Calculated properties

HISS run on μ-phase Ta₆Ni₇, (101̄1) slab, film thickness 4.1 Å finished: work function Φ = 4.13 eV